Computed values

Formula & Space group & Theory & Remark & Longitudinal sound velocity v$_{l}$ (polycrystalline) [km s⁻¹] & Isotropic aggregate V$_{S}$ [km s⁻¹] & Debye temperature from elastic constants [K] & experiment \\
\hline
LiPdP & F-43m & MACE-MPA-0 (machine-learned potential) & - & 4.750 & 2.229 & 299.9 & - \\
cubic Ca$_{4}$Po$_{3}$Te & Pm$\bar{3}$m & LDA & - & 3.581 & 2.119 & 220.3 & - \\
triclinic Al$_{2}$As$_{2}$Ga$_{2}$PSb & P1 & GFN1-xTB (tight binding) & - & 4.827 & 2.556 & 297.0 & - \\
orthorhombic AlAs$_{4}$B$_{2}$Ga & Amm2 & LDA & - & 6.211 & 3.664 & 465.1 & - \\
tetragonal MgNi$_{6}$W$_{2}$Zn$_{3}$ & I4mm & PBEsol & - & 5.292 & 2.873 & 413.9 & - \\
zinc-blende CdTe & F-43m & PET-OMAD-S (machine-learned potential) & - & 3.183 & 1.528 & 157.5 & longitudinal speed of sound 3.35 km/s (zincblende), transverse speed of sound 1.7 km/s (zincblende, 300 K), Debye temperature 160 K (zincblende, calorimetric, low-temperature limit) \\
In2GaAlSbAs2P & Cm & PBEsol & - & 4.493 & 2.490 & 278.2 & - \\
Mg2Cu6C & Fm-3m & PBEsol & - & 5.082 & 2.275 & 332.2 & - \\
cubic LiPbRuTa & F$\bar{4}$3m & PET-MAD-S 1.6+D3(BJ) (machine-learned potential) & - & 4.483 & 2.080 & 277.6 & - \\
orthorhombic IrO$_{4}$V & Cmmm & PBEsol & - & 6.885 & 3.312 & 512.6 & - \\
tetragonal CoPt$_{2}$Sn & P4/mmm & PBEsol & not the ground state & 4.641 & 2.418 & 327.2 & - \\
monoclinic In$_{3}$La$_{2}$Sn & Cm & PBEsol & - & 3.730 & 2.102 & 230.9 & - \\
monoclinic Ga$_{4}$In$_{2}$PSb$_{5}$ & Cm & PBEsol & - & 3.981 & 2.228 & 240.9 & - \\
tetragonal In$_{2}$Lu$_{3}$Ru$_{4}$Y$_{3}$ & I4/mmm & PBEsol & - & 4.081 & 2.198 & 266.7 & - \\
Al3GaPAsSb2 & Amm2 & SevenNet-0 (machine-learned potential) & - & 4.528 & 2.263 & 255.9 & - \\
SrCaAl4Pt2Pb2 & Amm2 & PBEsol & - & 3.832 & 2.005 & 238.1 & - \\
YRhTe & F-43m & SevenNet-0 (machine-learned potential) & - & 4.345 & 1.816 & 213.8 & - \\
L12 Ni$_{3}$Pd & - & SevenNet-0 (machine-learned potential) & - & 5.121 & 2.386 & 348.8 & - \\
Ba3InO & Pm-3m & SevenNet-l3i5 (machine-learned potential) & - & 2.941 & 1.602 & 163.8 & - \\
orthorhombic As$_{2}$In$_{3}$P & Imm2 & r²SCAN & - & 4.399 & 2.418 & 265.7 & - \\
cubic InNi$_{2}$Ta & Fm$\bar{3}$m & MACE-MPA-0 (machine-learned potential) & - & 4.630 & 2.205 & 301.0 & - \\
NiAgTe & F-43m & PET-OMat-S (machine-learned potential) & - & 3.653 & 1.489 & 186.8 & - \\
L12 Ni$_{3}$Ti & - & MACE-MPA-0 (machine-learned potential) & - & 6.464 & 3.498 & 511.1 & - \\
Hf3NbCN3 & Pm-3m & SevenNet-l3i5 (machine-learned potential) & - & 6.023 & 3.233 & 473.7 & - \\